Calculated properties

compound & space group & case & functional & remark & result \\
\hline
biaxially strained (−1.5%) clean Ge(001)-(2×1) & - & reaction SiH4(g) → SiH3* + H* (dissociative adsorption) at the two atoms of one dimer (bare Ge and bare Ge), 2.48 nm² cell & r2SCAN+rVV10 & - & d(Si–Ge) at the TS (bond formed) 2.71 Å; d(H–Ge) at the TS (bond formed) 1.68 Å; R(Si-H) in the transition-state geometry, bond broken 1.78 Å; lower bound on the imaginary mode frequency at the first-order saddle point 275 cm-1 \\
corundum-type gallium oxide & - & K$_{i}$, with the pure elements as reservoirs & rev-vdW-DF2 with HSE06 band edges & a lower state may be missing; not checked against measurements & formation energy with the Fermi level at midgap 4.80 eV; energetically most favorable charge state, Fermi level halfway between VBM and CBM 1 e \\
gas-phase dissociative electron attachment e⁻ + MoO(NMe2) → Mo(NMe2)⁻ + O & - & - & CCSD(T)//ωB97X-D3(BJ) & not checked against measurements; some of this molecule's thresholds have a large triples correction & 0 K thermochemical threshold energy 6.13 eV \\
hydroxylated α-quartz SiO$_2$(0001) (9.7 geminal OH/nm²) & - & C atom (in C3H10N, which has no bond to the surface; bonded to 3 H and N) of reacted HNEtMe (turned into C3H10N (with H from the slab, with no bond to the surface)), coverage 0.70 per nm² & HSE06 ΔSCF on r2SCAN+rVV10 geometries & its lab check passed, but had no case like this; other products may be lower & E$_B$(C 1s) (adsorbate-free surface E$_{vac}$ = 0, calibrated to one experimental line) 292.42 eV \\
hexagonal gallium nitride & - & N$_{i}$-H$_{i}$ complex, charge +1, spin 1/2, about C1 symmetry, nucleus: Ga with 4 N at 1.90 to 1.94 Å, 1.92 Å from the atom with the most spin & HSE06 hybrid DFT & - & C$_Q$(⁶⁹Ga) 24.9 MHz; EFG asymmetry parameter η 0.87; integrated spin magnetization in the atom's Voronoi volume -0.004 electrons; l = 0 projected spin population in the atom's PAW sphere -0.004 electrons; PAW-sphere p spin population of the atom -0.010 electrons; N$_d$↑ − N$_d$↓ in the atom's PAW sphere 0.005 electrons \\
gas-phase dissociation Ti(NMe2)(OH)3⁻ → Ti(NMe2)(OH)2 + OH⁻ & - & - & ωB97M-V//ωB97X-D3(BJ) & not checked against measurements & energy change on dissociation at 0 K 3.26 eV \\
V_O defect in a stack of a-Al$_2$O$_3$ sandwiched between TaN(001) electrodes, with added O at an areal density of 4.8 nm⁻² & - & 9.5 Å from the electrode's outer plane at interface 1, in the amorphous Al2O3, at a site bonded to 2 Al, 8.0×10¹³ per cm² & HSE06 hybrid DFT & one site in one model; includes a wider rearrangement of the stack; not checked against measurements & E$_f$(E$_F$,electrode) relative to molecular O$_2$ 5.79 eV; energy change on transferring O from this site to an interstitial site within the gate metal (negative if favorable) 5.32 eV; ΔE(O: this site → nearer interface), negative if favorable 3.42 eV \\
gas-phase reaction Sb(NEt2)3 → Sb(NHEt)(NEt2)2 + C2H4 & - & - & PBE0-D3(BJ) & - & imaginary frequency of the transition state (absolute value) 809 cm-1; transition-state C-H bond length (bond being broken) 1.736 Å; transition-state N-C bond length (bond being broken) 1.542 Å; N-H distance of the forming bond at the TS 1.129 Å \\
formation of cyclo[C(CH)CCHCHCH]* and H* from cyclo[C(CH$_2$)CCHCHCH]* on the Al$_3$Sc(111) facet with Al/Sc termination & - & - & rev-vdW-DF2 & this method missed its lab check & activation barrier relative to the adsorbed reactant 1.08 eV \\
p(2×1)-O/Mo(110) (0.5 ML, threefold hollow) & - & surface O atom (bonded to 2 Mo, and to Hf of the adsorbate; 0.5 Å above the adsorbate-free surface's top heavy atom) beside the adsorbed product of the step HfCl4 → HfCl3* + Cl*, coverage 0.89 per nm² & r2SCAN on r2SCAN+rVV10 geometries & the product may have lower forms & Bader charge on O in the ground state -1.18 e; Bader charge of O with the core hole (hole charge included) -0.78 e \\
the gas-phase dissociation TiCl3(acac) → TiCl3 + acac & - & acac: acetylacetonato & ωB97M-V//ωB97X-D3(BJ) & not checked against measurements & bond dissociation energy D_0 3.59 eV \\
cubic diamond (carbon) & - & Mo$_{C}$, net spin 0 μB at charge +2 and 1 μB at charge +1 & DD-r2SCAN & - & (+2/+1) defect level above the top of the valence band 0.14 eV; (+2/+1) defect level below the bottom of the conduction band 5.44 eV \\
β-Si$_3$N$_4$(0001) with 6.0 surface NH$_2$ and 6.0 surface NH species per square nanometre & - & reaction N-Hf(NEtMe)3* + NH3 + NH3 → N-Hf(NH2)(NEtMe)2* + HNEtMe + NH3 (co-reactant's ligand exchange; following N-H* + Hf(NEtMe)4 → N-Hf(NEtMe)3* + HNEtMe; the grafted Hf is bonded to one NH and one NH2 of the surface), 1.50 nm² cell & transition-state theory on r2SCAN+rVV10 & this method missed its lab check on barriers; the products lie above the transition state & log10[k(100 °C)/s⁻¹], starting from the adsorbed state 1.3; log10[k(200 °C)/s⁻¹], starting from the adsorbed state 3.5; log10[k(300 °C)/s⁻¹], starting from the adsorbed state 4.9; log10[k(400 °C)/s⁻¹], starting from the adsorbed state 5.9 \\
layered hexagonal AlN doped with 8.33 cat% B, held flat & - & clamped to the wurtzite phase's (0001) plane at +3% biaxial strain, one quasi-random Al44B4N48 cell & r2SCAN+rVV10 & - & mean Bader net atomic charge on aluminum 2.52 e; mean Bader net atomic charge on boron 2.28 e; mean Bader net atomic charge on nitrogen -2.50 e \\
amorphous InGaZnO4 of low density (5.53 g/cm³) & - & In atom (bonded to 6 O; 3.94 Å from the defect) at an O vacancy (charge +2; the missing O was bonded to 3 In and 1 Ga; nearest metals Ga at 2.1 Å, In at 2.3 Å, In at 2.6 Å, In at 2.6 Å and Ga at 3.3 Å) & LAK on r2SCAN geometries & such values missed their lab check, which had only other elements; a learned potential made the glass; includes a lasting rearrangement of the glass & indium-115 quadrupolar coupling C_Q 130 MHz \\
gaseous SbBr2 & - & name: antimony dibromide & ωB97X-D3(BJ) & - & q$_{Hirshfeld}$(Sb) 0.30 e; Hirshfeld partial charge on each bromine atom -0.15 e; Hirshfeld N$_α$ − N$_β$ for the Sb atom 0.82; unpaired spin population on each bromine from Hirshfeld analysis 0.09 \\
F in place of one Ta atom 0.8 Å below the Si-terminated TaSi2(10-12) surface & - & F relaxes off the site & RPBE on rescaled rev-vdW-DF2 geometries & the same calculation in rev-vdW-DF2 missed its lab check on pure metals; metastable, as the impurity lies lower away from the site & formation energy of substitutional F on the Ta site relative to HF(g) − 1/2 H$_2$(g) and Ta(s) 1.77 eV; energy change on moving the impurity to this site from an equivalent site 4.2 Å below the surface -2.84 eV \\
4H-SiC:Ge (P63mc, [Ge] = 1.3×10²¹ cm⁻³, 2.78% of C sites) & - & periodic array of neutral dopants, site beside 4 Si (quasi-cubic), at the undoped r2SCAN lattice, site symmetry 3m, no spin-orbit coupling & HSE06 on r2SCAN geometries & not checked against measurements; another form is close in energy, and other methods may prefer it & CB group velocity divided by that of the pristine host, corrected for supercell folding and taken at the level one electron per impurity atom would reach 0.99; spectral weight retained by the unfolded CB at the energy that one electron per dopant would fill it to 93 %; contribution of germanium orbitals to the conduction band at the hypothetical Fermi surface for one electron per dopant 1.9 %; site-projected conduction-band weight (replaced atom, before doping, at the level reached with one electron per dopant) 1.0 % \\
an O vacancy with added 2 F near the interface of amorphous HfO2 on amorphous InGa3Zn2O8 & - & 2.0 Å into the amorphous HfO2 from interface 1 & HSE06 hybrid DFT & one site in one model; includes a wider rearrangement of the stack; a lower structure may be missing; not checked against measurements & binding energy (positive if bound) relative to 2 separate atoms of interstitial F 4.0 Å into the amorphous HfO$_2$, Fermi level at the VBM of amorphous InGa$_3$Zn$_2$O$_8$ -2.34 eV; E$_{bind}$ (>0 if bound) with respect to 2 separate F_i at 4.0 Å inside a-HfO$_2$, E$_F$ at the a-InGa$_3$Zn$_2$O$_8$ mid-gap 0.52 eV; E$_B$ (bound if positive) relative to 2 separate interstitial F atoms at 4.0 Å in a-HfO$_2$, for E$_F$ = E$_{CBM}$(a-InGa$_3$Zn$_2$O$_8$) 0.25 eV \\
gallium arsenide (GaAs) & F$\bar{4}$3m & O_As substitutional defect at a 30° Shockley partial with Ga core, Burgers vector 1/6⟨112⟩, line along ⟨110⟩, glide plane (111), core structure: glide set, with its core atoms paired along the line, one defect per 16.0 Å of line & HSE06 on r2SCAN geometries & the same calculation in r2SCAN missed its lab check in Si; includes the potential of a charged line, which depends on the cell & defect–dislocation binding energy at E$_F$ = E$_V$ + 0.42 eV, positive for attraction 0.98 eV; defect–dislocation binding energy at E$_F$ = E$_V$ + 1.27 eV, positive for attraction 0.80 eV \\
hydroxylated (001)-oriented monoclinic HfO$_2$ surface with 7.6 × 10¹⁴ bridging OH/cm² & - & band of the rock of CH3 bonded to Si (mixed with the antisymmetric Si-C stretch of CH3 bonded to Si; the 3rd highest in wavenumber of 3 such; 2 modes per cell) at the reacting site after the step O-H* + SiMe3(NMe2) → O-SiMe3* + HNMe2, 1.1 nm² cell & DFT (PBEsol) & not checked against measurements; the product may have lower forms; rough, from few k-points & in-plane IR intensity per cell (x + y) 1.9 km/mol \\
HfO$_2$ (Pbcn, SG 60) with titanium at 6.25% of cation sites & - & clamped to the polar phase's (111) plane at +1% biaxial strain, in its own lowest orientation, one quasi-random Hf30Ti2O64 cell & r2SCAN+rVV10 & not checked against measurements & pseudocubic lattice parameter, shortest axis 4.965 Å; intermediate pseudocubic lattice parameter 5.135 Å; longest pseudocubic lattice parameter 5.492 Å \\
non-crystalline TiO$_2$ with 4.1 surface OH groups per square nanometer & - & 3-hexyne adsorbed, 1.46 nm² cell & optB88-vdW//r2SCAN+rVV10 & not checked against measurements; one patch of a glass that a learned potential made & energy of molecular adsorption, with negative values meaning bound -1.09 eV \\
Co interstitial in a-GeSe$_2$ & - & mean over cells' lowest sites & PBEsol on r2SCAN geometries & not checked against measurements; a learned potential made the glass; the guest binds to a flaw of the glass in some cells; charge or spin leaves the guest in some cells; this method may prefer other sites & (0/-1) defect level above the top of the valence band 0.85 eV \\
fcc rhodium & - & V$_{Rh}$-Pt$_{Rh}$ complex, in the lowest form on its migration path & DFT (PBEsol) & a rival form or path lies close; this method missed its lab check & V$_{rel}$ -3.4 Å³ \\
the gas-phase dissociative electron attachment e⁻ + AlH3(PH3) → AlH2(PH3)⁻ + H & - & - & PBE0-D3(BJ)//ωB97X-D3(BJ) & not checked against measurements & 0 K thermochemical threshold energy 2.57 eV \\
clean (100) surface of TiN & - & reaction Mo(PhEt)2 → C16H19Mo* + H* (by C-H scission, on the surface's metal atoms; Mo(PhEt)2 = bis(ethylbenzene)molybdenum) at a full inhibitor layer of butanethiol (bound by BuSH → C4H9S* + ½ H2; 5.6 per nm²), 1.78 nm² cell & rev-vdW-DF2//r2SCAN+rVV10 & not checked against measurements; from a constrained structure, not a true saddle; its electronic state is in doubt; the inhibitors move aside, over an unknown barrier; the reference layer relaxed to a lower form & reaction barrier from the adsorbed state 4.71 eV \\
Ce(HO$_2$)(H$_2$O)$_6$²⁺ (aq) & - & distorted square antiprismatic, doublet, ligand bound by 1 O and 1 OH, protonated at coordinated O; ligand, in any protonation state: peroxide & ωB97M-V/SMD//B3LYP-D4 with no outer waters & - & E(HOMO) -8.804 eV; energy of the lowest unoccupied molecular orbital (which may be diffuse) 0.239 eV; Gibbs energy of solvation in a continuum solvent -1015.1 kJ/mol; molecular dipole moment referenced to the center of mass 17.52 D \\
InAs & F-43m & Be on In's site at the intrinsic stacking fault on (111), charge -1, relative to its site in the bulk on the polar fault's lower-energy side & HSE06 on r2SCAN geometries (VASP) & not checked against measurements; uncertain by about 0.005 eV from the potential step across the fault & site energy ΔE in a hexagonal (h) stacking environment, 0.4 Å from the centre of the planar defect towards the cation-terminated face 0.050 eV; site energy at 3.1 Å from the fault center toward the anion face (hexagonal stacking) 0.035 eV; E$_{seg}$ (cubic stacking, 4.0 Å from the fault midplane toward the cation face) 0.031 eV \\
Hf$_{0.5}$Zr$_{0.5}$O$_2$ (polar orthorhombic Pca2₁) doped with Mg on 3.12% of the cation sublattice and charge-balanced by vacancies on 1.56% of O sites & - & (001) film at -2% biaxial strain, one quasi-random Zr16Hf15MgO63 cell & r2SCAN meta-GGA & not checked against measurements & orientationally averaged static dielectric constant, clamped cell 22.1; static dielectric constant normal to the film at fixed strain 24.6; orientationally averaged ε$_∞$ 4.82; κ along the long axis a (static, fixed strain) 19.0; constant-strain static dielectric constant, b-axis component 22.6; low-frequency dielectric constant along [001], the polar axis, at constant strain 24.6 \\
cleavage of the Si–Br bond by water, assisted by HF, in the Si(SiH$_3$)$_3$–Br cluster model of halogen-etched silicon in aqueous solution & - & 3 further explicit waters, etchant at 1 mol/L, associative path & DLPNO-CCSD(T)/CBS//B3LYP-D4 plus ωB97M-V/SMD solvation & this method missed its lab check; in ωB97M-V/SMD it lies below a neighboring minimum, so is no barrier from that side & relative Gibbs energy of TS2 at 25 °C (Si-Br cleavage and 2 H transfers, separated reactants set to zero) 42.2 kJ/mol \\
tetragonal (P42/nmc) ZrO2 with Ti on 12.5% of the cation sites & - & clamped to the polar phase's (001) plane at 0% biaxial strain, in its own lowest orientation, one quasi-random Zr28Ti4O64 cell & DFT-LDA & not checked against measurements & pseudocubic lattice parameter, shortest axis 4.971 Å; intermediate pseudocubic lattice parameter 5.020 Å; longest pseudocubic lattice parameter 5.186 Å \\